Relaxed structures from a DFT study of Mn substituting for Si at the coincidence interface of C54 TiSi2(001) with N-terminated wurtzite AlN(000-1)

They can include metastable forms and reference structures, such as a clean host or a free molecule. Learned potentials proposed many of the starting structures, and made any amorphous part.

A periodic cell (Al36MnN36Si53Ti27, net moment 2.8 μB), relaxed in r2SCAN with the first 30 atoms held:
153
Lattice="9.5153 0 0 4.7153 8.2648 0 1.3035 1.5472 25.1302" pbc="T T T"
N 5.257 5.02 20.749
N 11.582 5.033 20.733
N 3.676 2.253 20.753
N 8.428 5.037 20.828
N 9.986 7.765 20.846
N 6.824 7.767 20.883
N 6.841 2.275 20.965
N 10.032 2.282 20.958
N 13.161 7.754 20.977
Al 5.184 3.232 21.401
Al 11.701 3.245 21.384
Al 13.188 5.826 21.388
Al 6.824 5.908 21.403
Al 10.04 5.924 21.361
Al 8.422 8.72 21.412
Al 8.44 3.239 21.493
Al 11.546 8.679 21.51
Al 14.779 8.69 21.547
Si 3.765 4.089 23.588
Si 6.241 5.48 23.874
Si 10.752 5.456 23.879
Si 8.463 9.466 23.87
Ti 6.246 2.646 23.952
Ti 10.914 2.659 24.007
Si 8.569 3.918 23.984
Ti 8.534 6.824 24.014
Ti 13.298 6.858 23.999
Si 6.066 8.249 24.015
Si 11.073 8.272 23.987
Si 13.356 9.537 24.123
Ti 10.833 3.167 0.841
Si 3.637 1.775 0.891
Ti 6.065 3.174 0.95
Si 3.725 4.565 0.941
Ti 8.415 7.298 0.939
Si 1.387 0.434 0.95
Si 6.091 0.43 0.994
Si 8.435 1.77 1
Si 8.484 4.564 0.96
Si 6.004 5.913 0.982
Si 10.782 5.904 0.987
Ti 13.188 7.295 1.089
Si 3.749 0.446 3.075
Si 8.498 0.441 3.145
Si 1.288 1.788 3.066
Si 6.037 1.781 3.105
Ti 3.706 3.151 3.073
Ti 8.446 3.176 3.11
Si 10.869 4.52 3.066
Si 6.1 4.557 3.11
Si 3.662 5.862 3.14
Si 8.403 5.914 3.097
Ti 6.05 7.306 3.107
Ti 10.82 7.288 3.107
Ti 2.512 1.088 5.223
Ti 7.268 1.098 5.226
Si 4.924 2.514 5.242
Si 9.677 2.462 5.223
Si 2.465 3.799 5.204
Si 7.219 3.839 5.239
Ti 9.636 5.202 5.211
Si 7.275 6.607 5.236
Si 12.03 6.609 5.216
Si 9.577 7.943 5.208
Ti 4.873 5.203 5.266
Si 4.834 7.95 5.252
Ti 4.832 1.065 7.317
Si 7.266 2.462 7.35
Ti 12.071 5.199 7.302
Si 12.004 7.953 7.334
Ti 9.661 1.071 7.381
Si 2.559 2.51 7.389
Si 9.637 3.824 7.36
Ti 7.253 5.238 7.387
Si 4.892 6.609 7.412
Si 9.66 6.577 7.355
Si 7.189 7.938 7.364
Si 4.802 3.812 7.495
Si 10.79 8.732 9.311
Si 10.981 5.733 9.363
Si 8.358 1.718 9.471
Ti 6.267 3.243 9.544
Si 8.595 4.641 9.457
Ti 8.411 7.301 9.533
Si 3.618 1.777 9.571
Ti 10.699 3.005 9.573
Si 5.977 5.955 9.579
Ti 13.168 7.309 9.579
Si 6.049 8.542 9.564
Mn 3.787 4.284 10.025
Ti 8.49 3.212 11.54
Ti 11.725 8.838 11.539
Si 9.6 0.829 11.56
Si 7.338 5.588 11.55
Ti 9.891 5.92 11.551
Si 5.326 2.69 11.726
Si 12.6 6.003 11.738
Si 9.055 8.687 11.681
Si 11.488 3.811 11.771
N 6.796 5.946 13.341
N 5.272 8.74 13.362
N 8.419 8.73 13.434
N 5.244 3.172 13.481
N 2.108 3.258 13.509
N 3.644 5.992 13.496
N 8.443 3.198 13.602
N 11.633 8.728 13.62
N 9.967 5.997 13.663
Al 6.83 7.785 13.91
Al 3.653 2.281 14.044
Al 10.027 2.291 14.033
Al 5.232 5.042 13.957
Al 8.41 5.033 14.023
Al 13.21 7.83 14.043
Al 6.89 2.272 14.089
Al 11.552 5.103 14.102
Al 10.042 7.816 14.064
N 6.819 7.79 15.85
N 3.67 2.279 15.931
N 10.038 2.267 15.934
N 5.249 5.033 15.876
N 8.392 5.036 15.946
N 13.205 7.802 15.943
N 6.849 2.289 15.977
N 11.601 5.044 15.983
N 9.998 7.824 15.969
Al 5.269 3.201 16.482
Al 8.438 3.201 16.496
Al 11.6 3.197 16.496
Al 6.828 5.965 16.465
Al 9.98 5.973 16.457
Al 13.196 5.972 16.482
Al 5.257 8.709 16.516
Al 8.397 8.699 16.479
Al 11.597 8.718 16.508
N 5.274 3.192 18.374
N 8.444 3.186 18.422
N 11.596 3.187 18.381
N 6.834 5.967 18.363
N 9.995 5.961 18.36
N 13.191 5.972 18.373
N 8.394 8.693 18.374
N 11.599 8.709 18.435
N 14.756 8.709 18.433
Al 3.679 2.267 18.893
Al 5.258 5.034 18.893
Al 8.423 5.039 18.922
Al 11.589 5.041 18.864
Al 9.993 7.783 18.934
Al 6.854 2.279 18.993
Al 10.03 2.278 19.007
Al 6.825 7.782 18.979
Al 13.176 7.781 19.014

A periodic cell (Al36MnN36Si53Ti27, net moment 3 μB), relaxed in r2SCAN with the first 30 atoms held:
153
Lattice="9.5153 0 0 4.7153 8.2648 0 1.3035 1.5472 25.1302" pbc="T T T"
N 5.257 5.02 20.749
N 11.582 5.033 20.733
N 3.676 2.253 20.753
N 8.428 5.037 20.828
N 9.986 7.765 20.846
N 6.824 7.767 20.883
N 6.841 2.275 20.965
N 10.032 2.282 20.958
N 13.161 7.754 20.977
Al 5.184 3.232 21.401
Al 11.701 3.245 21.384
Al 13.188 5.826 21.388
Al 6.824 5.908 21.403
Al 10.04 5.924 21.361
Al 8.422 8.72 21.412
Al 8.44 3.239 21.493
Al 11.546 8.679 21.51
Al 14.779 8.69 21.547
Si 3.765 4.089 23.588
Si 6.241 5.48 23.874
Si 10.752 5.456 23.879
Si 8.463 9.466 23.87
Ti 6.246 2.646 23.952
Ti 10.914 2.659 24.007
Si 8.569 3.918 23.984
Ti 8.534 6.824 24.014
Ti 13.298 6.858 23.999
Si 6.066 8.249 24.015
Si 11.073 8.272 23.987
Si 13.356 9.537 24.123
Ti 10.841 3.203 0.844
Si 3.644 1.814 0.889
Ti 6.075 3.213 0.947
Si 3.734 4.603 0.943
Ti 8.425 7.337 0.939
Si 1.394 0.473 0.953
Si 6.098 0.465 0.991
Si 8.445 1.81 0.999
Si 8.494 4.605 0.96
Si 10.789 5.939 0.99
Si 6.014 5.953 0.981
Ti 13.198 7.334 1.09
Si 3.732 0.497 3.074
Si 8.488 0.491 3.143
Si 1.28 1.837 3.071
Si 6.035 1.829 3.096
Ti 3.689 3.203 3.074
Ti 8.441 3.225 3.11
Si 6.091 4.606 3.106
Si 10.867 4.566 3.078
Si 3.644 5.911 3.143
Si 8.392 5.965 3.099
Ti 10.811 7.337 3.108
Ti 6.038 7.355 3.107
Ti 2.516 1.178 5.24
Ti 7.262 1.181 5.231
Si 9.682 2.541 5.228
Si 4.92 2.584 5.211
Si 2.46 3.869 5.24
Si 7.225 3.918 5.235
Ti 9.63 5.285 5.207
Si 7.27 6.698 5.24
Si 12.03 6.698 5.231
Si 4.83 8.041 5.249
Si 9.577 8.034 5.198
Ti 4.876 5.292 5.254
Ti 4.822 1.178 7.291
Si 9.63 3.921 7.342
Ti 12.062 5.31 7.338
Si 9.609 6.692 7.326
Ti 9.637 1.149 7.39
Si 7.256 2.558 7.367
Si 4.814 3.863 7.402
Ti 7.23 5.314 7.38
Si 4.901 6.717 7.374
Si 7.197 8.047 7.403
Si 11.95 8.068 7.363
Si 2.572 2.562 7.486
Si 10.807 5.931 9.325
Si 5.907 0.657 9.352
Si 8.296 1.749 9.461
Ti 10.628 3.152 9.549
Si 8.534 4.663 9.467
Ti 13.191 7.352 9.536
Ti 6.192 3.398 9.565
Si 3.776 4.622 9.619
Si 6.041 6.108 9.551
Ti 8.434 7.336 9.574
Si 6.108 8.693 9.592
Mn 3.611 2.1 10.012
Ti 8.391 3.166 11.544
Ti 11.714 8.72 11.528
Si 9.556 0.798 11.562
Si 7.294 5.552 11.551
Ti 9.875 5.777 11.558
Si 11.592 3.639 11.729
Si 12.55 5.961 11.691
Si 9.02 8.635 11.722
Si 5.449 2.54 11.766
N 3.668 5.915 13.441
N 6.805 5.898 13.354
N 5.281 8.688 13.353
N 5.265 3.104 13.493
N 2.132 3.187 13.492
N 8.45 8.655 13.479
N 8.45 3.146 13.605
N 9.989 5.905 13.645
N 11.649 8.627 13.634
Al 6.836 7.736 13.919
Al 10.034 2.238 14.023
Al 5.247 4.974 13.95
Al 8.412 4.975 14.033
Al 13.233 7.753 14.033
Al 3.679 2.217 14.05
Al 6.907 2.185 14.078
Al 11.582 5.03 14.088
Al 10.062 7.729 14.077
N 3.682 2.233 15.936
N 10.05 2.225 15.928
N 5.26 4.987 15.872
N 6.827 7.748 15.855
N 13.223 7.747 15.937
N 6.863 2.234 15.972
N 8.4 4.993 15.95
N 11.619 4.995 15.97
N 10.011 7.763 15.976
Al 2.097 3.153 16.496
Al 5.285 3.155 16.476
Al 8.446 3.156 16.492
Al 3.694 5.925 16.484
Al 6.834 5.925 16.466
Al 9.995 5.921 16.462
Al 5.266 8.668 16.514
Al 8.409 8.654 16.478
Al 11.612 8.666 16.501
N 5.283 3.166 18.371
N 8.45 3.161 18.42
N 11.602 3.162 18.381
N 6.839 5.943 18.363
N 10.003 5.931 18.361
N 13.197 5.944 18.373
N 8.402 8.668 18.374
N 11.607 8.681 18.431
N 14.761 8.686 18.431
Al 3.686 2.244 18.892
Al 5.264 5.01 18.894
Al 8.428 5.015 18.922
Al 11.595 5.016 18.867
Al 10 7.759 18.933
Al 6.86 2.254 18.991
Al 10.035 2.256 19.007
Al 6.83 7.761 18.978
Al 13.182 7.758 19.013

A periodic cell (Al36MnN36Si53Ti27, net moment 3 μB), relaxed in r2SCAN with the first 30 atoms held:
153
Lattice="9.5153 0 0 4.7153 8.2648 0 1.3035 1.5472 25.1302" pbc="T T T"
N 5.257 5.02 20.749
N 11.582 5.033 20.733
N 3.676 2.253 20.753
N 8.428 5.037 20.828
N 9.986 7.765 20.846
N 6.824 7.767 20.883
N 6.841 2.275 20.965
N 10.032 2.282 20.958
N 13.161 7.754 20.977
Al 5.184 3.232 21.401
Al 11.701 3.245 21.384
Al 13.188 5.826 21.388
Al 6.824 5.908 21.403
Al 10.04 5.924 21.361
Al 8.422 8.72 21.412
Al 8.44 3.239 21.493
Al 11.546 8.679 21.51
Al 14.779 8.69 21.547
Si 3.765 4.089 23.588
Si 6.241 5.48 23.874
Si 10.752 5.456 23.879
Si 8.463 9.466 23.87
Ti 6.246 2.646 23.952
Ti 10.914 2.659 24.007
Si 8.569 3.918 23.984
Ti 8.534 6.824 24.014
Ti 13.298 6.858 23.999
Si 6.066 8.249 24.015
Si 11.073 8.272 23.987
Si 13.356 9.537 24.123
Ti 10.766 3.072 0.846
Si 3.573 1.677 0.881
Si 3.66 4.47 0.947
Ti 8.347 7.195 0.936
Si 1.325 0.337 0.956
Si 6.03 0.321 1.001
Si 8.37 1.663 0.997
Ti 5.995 3.071 0.952
Si 8.413 4.462 0.96
Si 5.936 5.807 0.977
Si 10.716 5.808 0.982
Ti 13.124 7.193 1.091
Si 3.628 0.323 3.078
Si 1.165 1.665 3.066
Si 5.923 1.655 3.105
Ti 3.585 3.027 3.073
Ti 8.328 3.054 3.106
Si 5.974 4.437 3.115
Si 10.752 4.402 3.07
Si 3.531 5.737 3.139
Si 8.278 5.792 3.086
Ti 5.92 7.188 3.105
Ti 10.699 7.164 3.123
Si 8.381 0.316 3.165
Ti 2.342 0.891 5.226
Ti 7.099 0.897 5.243
Si 4.742 2.302 5.249
Si 9.509 2.273 5.229
Si 2.305 3.613 5.203
Si 7.056 3.626 5.224
Ti 9.462 5.017 5.199
Si 7.111 6.435 5.21
Si 9.412 7.784 5.215
Ti 4.709 5.027 5.274
Si 11.872 6.413 5.253
Si 4.649 7.744 5.272
Si 9.4 3.628 7.343
Ti 11.851 4.95 7.336
Ti 7.009 5.032 7.307
Si 9.387 6.392 7.318
Ti 4.658 0.859 7.375
Ti 9.443 0.88 7.388
Si 2.327 2.267 7.375
Si 7.055 2.253 7.376
Si 4.66 3.614 7.411
Si 6.959 7.713 7.374
Si 11.793 7.74 7.369
Si 4.736 6.376 7.545
Si 10.581 5.574 9.282
Si 8.018 4.255 9.365
Si 8.166 1.578 9.469
Ti 5.724 2.586 9.536
Ti 10.534 2.822 9.546
Si 10.525 8.196 9.456
Si 3.316 1.401 9.55
Ti 8.126 6.96 9.551
Ti 12.888 7.168 9.603
Si 5.84 8.308 9.553
Si 3.425 3.979 9.687
Mn 5.502 5.417 9.988
Si 9.571 0.858 11.546
Ti 8.519 3.207 11.546
Ti 10.111 6.309 11.519
Si 9.051 8.673 11.549
Ti 6.962 0.761 11.565
Si 11.344 3.924 11.708
Si 7.315 5.638 11.704
Si 12.846 5.898 11.704
Si 5.986 3.559 11.772
N 5.327 8.804 13.34
N 8.492 8.894 13.348
N 2.171 3.354 13.437
N 5.388 3.385 13.484
N 3.74 6.051 13.479
N 6.955 6.078 13.48
N 8.587 3.303 13.643
N 10.088 6.124 13.637
N 11.687 8.85 13.598
Al 3.771 2.439 13.943
Al 6.923 7.925 13.916
Al 10.131 2.358 14.029
Al 5.35 5.198 14.048
Al 10.089 7.946 14.03
Al 13.258 7.915 14.016
Al 7.001 2.405 14.079
Al 8.555 5.132 14.066
Al 11.636 5.178 14.087
N 10.117 2.327 15.932
N 3.751 2.375 15.864
N 5.318 5.135 15.933
N 6.889 7.889 15.854
N 10.051 7.912 15.947
N 13.254 7.871 15.922
N 6.92 2.371 15.97
N 8.483 5.117 15.971
N 11.668 5.114 15.969
Al 2.16 3.262 16.48
Al 5.335 3.277 16.475
Al 8.515 3.268 16.489
Al 3.732 6.049 16.498
Al 6.911 6.054 16.474
Al 10.056 6.059 16.462
Al 5.312 8.775 16.513
Al 8.459 8.798 16.465
Al 11.649 8.796 16.495
N 5.311 3.231 18.369
N 8.485 3.227 18.418
N 11.639 3.228 18.369
N 6.878 6.014 18.37
N 10.039 6.011 18.361
N 13.222 6.018 18.382
N 8.432 8.744 18.363
N 14.787 8.747 18.43
N 11.633 8.753 18.427
Al 3.714 2.308 18.897
Al 5.293 5.075 18.889
Al 8.462 5.077 18.92
Al 11.622 5.078 18.867
Al 10.025 7.827 18.935
Al 6.889 2.318 18.989
Al 10.065 2.314 19.001
Al 6.858 7.824 18.978
Al 13.204 7.821 19.019

A periodic cell (Al36MnN36Si53Ti27, net moment 2.7 μB), relaxed in r2SCAN with the first 30 atoms held:
153
Lattice="9.5153 0 0 4.7153 8.2648 0 1.3035 1.5472 25.1302" pbc="T T T"
N 5.257 5.02 20.749
N 11.582 5.033 20.733
N 3.676 2.253 20.753
N 8.428 5.037 20.828
N 9.986 7.765 20.846
N 6.824 7.767 20.883
N 6.841 2.275 20.965
N 10.032 2.282 20.958
N 13.161 7.754 20.977
Al 5.184 3.232 21.401
Al 11.701 3.245 21.384
Al 13.188 5.826 21.388
Al 6.824 5.908 21.403
Al 10.04 5.924 21.361
Al 8.422 8.72 21.412
Al 8.44 3.239 21.493
Al 11.546 8.679 21.51
Al 14.779 8.69 21.547
Si 3.765 4.089 23.588
Si 6.241 5.48 23.874
Si 10.752 5.456 23.879
Si 8.463 9.466 23.87
Ti 6.246 2.646 23.952
Ti 10.914 2.659 24.007
Si 8.569 3.918 23.984
Ti 8.534 6.824 24.014
Ti 13.298 6.858 23.999
Si 6.066 8.249 24.015
Si 11.073 8.272 23.987
Si 13.356 9.537 24.123
Ti 10.901 3.29 0.844
Si 1.454 0.563 0.944
Si 3.704 1.899 0.901
Ti 6.14 3.308 0.949
Si 3.793 4.693 0.938
Ti 8.485 7.43 0.939
Si 6.159 0.558 0.989
Si 8.508 1.906 0.997
Si 8.557 4.701 0.953
Si 6.073 6.048 0.982
Si 10.846 6.035 0.998
Ti 13.26 7.43 1.086
Si 3.852 0.609 3.075
Si 8.605 0.604 3.133
Si 1.396 1.943 3.074
Si 6.145 1.941 3.101
Ti 3.802 3.315 3.077
Ti 8.551 3.337 3.104
Si 6.208 4.723 3.104
Si 10.974 4.679 3.076
Si 3.761 6.024 3.144
Si 8.499 6.08 3.115
Ti 6.159 7.463 3.104
Ti 10.92 7.452 3.123
Ti 2.669 1.34 5.245
Ti 7.425 1.353 5.222
Si 9.835 2.737 5.213
Si 5.069 2.758 5.213
Si 2.63 4.064 5.243
Si 7.38 4.092 5.238
Ti 9.789 5.471 5.219
Si 12.183 6.846 5.232
Si 4.987 8.201 5.224
Si 9.726 8.215 5.234
Ti 5.034 5.476 5.255
Si 7.444 6.889 5.253
Ti 9.865 1.342 7.315
Ti 5.03 1.411 7.322
Si 12.215 8.233 7.325
Si 2.701 2.747 7.402
Si 7.478 2.744 7.358
Si 5.038 4.096 7.388
Si 9.827 4.117 7.367
Ti 7.434 5.491 7.385
Ti 12.227 5.502 7.377
Si 5.12 6.927 7.383
Si 9.81 6.887 7.353
Si 7.343 8.265 7.527
Si 6.286 0.792 9.268
Si 8.841 2.104 9.384
Ti 11.134 3.768 9.545
Si 8.708 4.787 9.465
Si 6.239 6.325 9.539
Si 11.069 6.431 9.452
Si 3.942 2.392 9.639
Ti 6.342 3.548 9.553
Si 4.037 4.965 9.573
Ti 8.703 7.457 9.583
Ti 13.468 7.675 9.557
Mn 1.886 0.936 9.982
Si 7.313 5.516 11.538
Ti 11.503 8.34 11.491
Ti 8.373 3.171 11.571
Ti 9.912 5.622 11.556
Si 12.535 5.947 11.564
Si 5.525 2.434 11.699
Si 8.793 8.724 11.691
Si 14.311 8.983 11.711
Si 10.949 2.773 11.768
N 6.752 5.839 13.33
N 5.193 3.007 13.432
N 3.589 5.75 13.365
N 1.986 2.985 13.495
N 5.124 8.548 13.482
N 8.352 8.586 13.458
N 9.938 5.797 13.609
N 11.528 8.504 13.606
N 8.317 3.059 13.652
Al 5.197 4.876 13.9
Al 6.736 7.655 13.945
Al 3.603 2.141 14.04
Al 8.34 4.891 14.025
Al 11.521 4.866 14.021
Al 13.091 7.591 14.037
Al 6.8 2.07 14.07
Al 9.873 2.119 14.1
Al 9.957 7.621 14.073
N 5.209 4.916 15.841
N 3.624 2.169 15.926
N 8.344 4.928 15.945
N 11.561 4.899 15.923
N 13.131 7.65 15.939
N 6.766 7.683 15.868
N 6.785 2.146 15.97
N 9.96 2.148 15.979
N 9.932 7.683 15.964
Al 2.03 3.076 16.494
Al 5.225 3.092 16.471
Al 8.365 3.091 16.496
Al 3.633 5.832 16.471
Al 9.946 5.841 16.451
Al 6.781 5.86 16.461
Al 5.186 8.584 16.517
Al 8.348 8.592 16.484
Al 11.538 8.587 16.505
N 5.249 3.131 18.366
N 8.405 3.124 18.424
N 11.566 3.12 18.38
N 6.807 5.904 18.359
N 9.976 5.887 18.352
N 13.162 5.891 18.362
N 8.369 8.631 18.377
N 11.568 8.637 18.431
N 14.719 8.636 18.434
Al 3.655 2.212 18.893
Al 5.236 4.974 18.894
Al 8.398 4.98 18.921
Al 11.566 4.975 18.87
Al 9.968 7.72 18.935
Al 6.825 2.217 18.993
Al 9.998 2.217 19.002
Al 6.797 7.726 18.978
Al 13.146 7.714 19.011

A periodic cell (Al36MnN36Si53Ti27, net moment 3.1 μB), relaxed in r2SCAN with the first 30 atoms held:
153
Lattice="9.5153 0 0 4.7153 8.2648 0 1.3035 1.5472 25.1302" pbc="T T T"
N 5.257 5.02 20.749
N 11.582 5.033 20.733
N 3.676 2.253 20.753
N 8.428 5.037 20.828
N 9.986 7.765 20.846
N 6.824 7.767 20.883
N 6.841 2.275 20.965
N 10.032 2.282 20.958
N 13.161 7.754 20.977
Al 5.184 3.232 21.401
Al 11.701 3.245 21.384
Al 13.188 5.826 21.388
Al 6.824 5.908 21.403
Al 10.04 5.924 21.361
Al 8.422 8.72 21.412
Al 8.44 3.239 21.493
Al 11.546 8.679 21.51
Al 14.779 8.69 21.547
Si 3.765 4.089 23.588
Si 6.241 5.48 23.874
Si 10.752 5.456 23.879
Si 8.463 9.466 23.87
Ti 6.246 2.646 23.952
Ti 10.914 2.659 24.007
Si 8.569 3.918 23.984
Ti 8.534 6.824 24.014
Ti 13.298 6.858 23.999
Si 6.066 8.249 24.015
Si 11.073 8.272 23.987
Si 13.356 9.537 24.123
Ti 10.834 3.202 0.846
Si 3.636 1.814 0.89
Si 3.727 4.601 0.947
Ti 8.42 7.337 0.94
Si 1.39 0.473 0.956
Si 6.096 0.465 0.994
Si 8.44 1.81 1
Ti 6.07 3.213 0.951
Si 8.489 4.604 0.963
Si 10.784 5.943 0.991
Si 6.006 5.952 0.981
Ti 13.193 7.334 1.09
Si 3.719 0.496 3.081
Si 8.469 0.489 3.144
Si 1.26 1.838 3.073
Si 6.012 1.827 3.101
Ti 3.675 3.201 3.082
Ti 8.42 3.224 3.113
Si 6.075 4.608 3.111
Si 10.841 4.57 3.073
Si 3.631 5.913 3.141
Si 8.374 5.963 3.1
Ti 10.788 7.34 3.117
Ti 6.022 7.354 3.111
Ti 2.494 1.175 5.237
Ti 7.248 1.189 5.228
Si 4.904 2.58 5.235
Si 9.657 2.551 5.234
Si 2.437 3.887 5.219
Si 7.197 3.918 5.244
Ti 9.611 5.288 5.214
Si 7.255 6.688 5.24
Si 12.004 6.686 5.223
Si 4.813 8.041 5.245
Si 9.556 8.046 5.225
Ti 4.848 5.284 5.259
Ti 12.016 5.309 7.336
Si 9.584 6.685 7.343
Si 11.942 8.058 7.318
Ti 4.76 1.193 7.365
Ti 9.607 1.155 7.385
Si 2.495 2.608 7.398
Si 7.217 2.567 7.378
Si 4.766 3.873 7.426
Si 9.587 3.924 7.365
Ti 7.197 5.312 7.402
Si 4.86 6.713 7.373
Si 7.153 8.018 7.375
Si 10.807 5.961 9.347
Si 10.732 8.832 9.321
Si 8.302 1.824 9.464
Si 8.522 4.647 9.497
Ti 13.157 7.44 9.506
Ti 10.692 3.16 9.563
Ti 6.117 3.392 9.577
Si 3.734 4.757 9.64
Si 5.977 6.1 9.567
Ti 8.392 7.334 9.562
Si 6.016 8.643 9.564
Si 3.414 1.731 9.721
Ti 11.715 8.814 11.522
Si 9.578 0.846 11.569
Ti 8.343 3.167 11.586
Mn 2.787 3.482 11.577
Si 7.277 5.573 11.555
Ti 9.854 5.78 11.578
Si 12.518 6.034 11.645
Si 9.055 8.648 11.706
Si 5.464 2.597 11.817
N 5.291 8.693 13.341
N 3.678 5.928 13.407
N 6.815 5.905 13.358
N 2.192 3.154 13.508
N 8.47 8.649 13.454
N 5.297 3.108 13.555
N 8.476 3.149 13.608
N 10.01 5.89 13.619
N 11.657 8.637 13.632
Al 6.847 7.745 13.912
Al 10.1 2.26 13.997
Al 5.251 4.99 13.957
Al 8.423 4.977 14.037
Al 11.613 4.975 14.035
Al 13.241 7.758 14.022
Al 3.696 2.206 14.089
Al 6.932 2.185 14.1
Al 10.086 7.718 14.071
N 6.841 7.751 15.849
N 10.064 2.225 15.92
N 5.269 4.994 15.877
N 8.414 4.995 15.947
N 11.633 4.994 15.945
N 13.235 7.748 15.93
N 3.711 2.218 15.967
N 6.886 2.233 15.987
N 10.023 7.756 15.968
Al 2.113 3.152 16.479
Al 5.303 3.156 16.481
Al 8.47 3.154 16.492
Al 3.698 5.926 16.477
Al 6.845 5.929 16.464
Al 10.016 5.914 16.455
Al 8.425 8.644 16.489
Al 5.277 8.674 16.506
Al 11.625 8.663 16.501
N 5.295 3.168 18.376
N 8.46 3.162 18.422
N 11.61 3.163 18.374
N 6.847 5.943 18.362
N 10.012 5.929 18.357
N 13.201 5.944 18.37
N 8.411 8.661 18.381
N 11.613 8.679 18.432
N 14.768 8.685 18.428
Al 3.693 2.244 18.886
Al 5.27 5.011 18.891
Al 8.436 5.015 18.92
Al 11.603 5.014 18.865
Al 10.008 7.755 18.934
Al 6.869 2.254 18.988
Al 10.045 2.257 19.002
Al 6.835 7.76 18.978
Al 13.189 7.757 19.01

A periodic cell (Al36MnN36Si53Ti27, net moment 3 μB), relaxed in r2SCAN with the first 30 atoms held:
153
Lattice="9.5153 0 0 4.7153 8.2648 0 1.3035 1.5472 25.1302" pbc="T T T"
N 5.257 5.02 20.749
N 11.582 5.033 20.733
N 3.676 2.253 20.753
N 8.428 5.037 20.828
N 9.986 7.765 20.846
N 6.824 7.767 20.883
N 6.841 2.275 20.965
N 10.032 2.282 20.958
N 13.161 7.754 20.977
Al 5.184 3.232 21.401
Al 11.701 3.245 21.384
Al 13.188 5.826 21.388
Al 6.824 5.908 21.403
Al 10.04 5.924 21.361
Al 8.422 8.72 21.412
Al 8.44 3.239 21.493
Al 11.546 8.679 21.51
Al 14.779 8.69 21.547
Si 3.765 4.089 23.588
Si 6.241 5.48 23.874
Si 10.752 5.456 23.879
Si 8.463 9.466 23.87
Ti 6.246 2.646 23.952
Ti 10.914 2.659 24.007
Si 8.569 3.918 23.984
Ti 8.534 6.824 24.014
Ti 13.298 6.858 23.999
Si 6.066 8.249 24.015
Si 11.073 8.272 23.987
Si 13.356 9.537 24.123
Ti 10.841 3.171 0.844
Si 3.647 1.782 0.896
Si 3.735 4.57 0.942
Ti 8.424 7.304 0.94
Si 1.396 0.44 0.951
Si 6.099 0.432 0.994
Si 8.444 1.777 1.002
Ti 6.074 3.181 0.951
Si 8.492 4.571 0.959
Si 6.011 5.919 0.985
Si 10.788 5.909 0.99
Ti 13.196 7.3 1.09
Si 8.522 0.45 3.145
Si 3.767 0.452 3.074
Si 1.309 1.793 3.072
Si 6.068 1.785 3.1
Ti 3.724 3.159 3.081
Ti 8.472 3.183 3.112
Si 10.896 4.526 3.072
Si 6.124 4.564 3.112
Si 3.68 5.869 3.146
Si 8.425 5.922 3.097
Ti 6.071 7.313 3.11
Ti 10.846 7.292 3.115
Ti 2.547 1.109 5.231
Ti 7.294 1.107 5.232
Si 4.954 2.509 5.221
Si 9.712 2.475 5.232
Si 2.489 3.815 5.229
Si 7.251 3.84 5.244
Ti 9.657 5.206 5.208
Si 7.299 6.619 5.232
Si 12.057 6.607 5.241
Si 9.612 7.965 5.202
Ti 4.901 5.217 5.265
Si 4.858 7.972 5.25
Ti 4.883 1.08 7.316
Si 9.677 6.599 7.311
Si 12.04 7.973 7.345
Ti 9.702 1.085 7.398
Si 2.613 2.515 7.416
Si 7.32 2.473 7.372
Si 4.895 3.78 7.405
Si 9.683 3.829 7.368
Ti 7.294 5.243 7.382
Ti 12.14 5.201 7.373
Si 4.945 6.651 7.383
Si 7.237 7.951 7.362
Si 10.877 5.843 9.337
Si 10.797 8.706 9.322
Si 8.379 1.738 9.495
Si 8.593 4.571 9.461
Ti 8.456 7.219 9.505
Si 3.653 1.647 9.606
Ti 10.782 3.021 9.581
Ti 6.211 3.23 9.568
Si 6.083 6.017 9.551
Ti 13.22 7.322 9.566
Si 6.12 8.563 9.578
Si 3.972 4.668 9.716
Mn 4.563 2.942 11.522
Ti 9.888 5.787 11.544
Ti 11.738 8.84 11.548
Si 9.616 0.811 11.565
Ti 8.538 3.214 11.568
Si 7.319 5.54 11.564
Si 9.065 8.65 11.631
Si 12.569 5.98 11.714
Si 11.516 3.691 11.837
N 6.785 5.938 13.339
N 5.254 8.729 13.369
N 8.41 8.714 13.404
N 5.175 3.197 13.469
N 13.138 5.992 13.466
N 8.406 3.186 13.597
N 11.568 3.239 13.596
N 9.963 5.979 13.649
N 11.6 8.741 13.58
Al 6.82 7.776 13.903
Al 6.791 2.311 14.043
Al 5.209 5.022 13.95
Al 8.394 5.028 14.028
Al 10.018 7.804 14.045
Al 13.184 7.83 14.031
Al 3.647 2.271 14.054
Al 9.981 2.272 14.065
Al 11.539 5.093 14.117
N 6.804 7.787 15.847
N 3.648 2.264 15.945
N 5.23 5.045 15.882
N 8.378 5.032 15.946
N 13.178 7.802 15.93
N 6.818 2.289 15.951
N 10.004 2.258 15.954
N 11.59 5.046 15.994
N 9.981 7.817 15.954
Al 5.244 3.203 16.469
Al 8.405 3.194 16.493
Al 11.58 3.19 16.493
Al 6.811 5.964 16.464
Al 9.967 5.971 16.459
Al 13.182 5.975 16.487
Al 8.382 8.692 16.482
Al 11.574 8.725 16.496
Al 14.753 8.701 16.516
N 5.263 3.192 18.369
N 8.427 3.185 18.421
N 11.583 3.185 18.381
N 6.826 5.966 18.363
N 9.985 5.961 18.361
N 13.181 5.974 18.377
N 8.386 8.688 18.377
N 11.587 8.71 18.427
N 14.745 8.704 18.433
Al 3.669 2.266 18.889
Al 5.249 5.033 18.891
Al 8.414 5.037 18.921
Al 11.58 5.039 18.862
Al 9.985 7.782 18.935
Al 6.84 2.279 18.991
Al 10.018 2.276 19.002
Al 6.816 7.779 18.979
Al 13.165 7.781 19.014
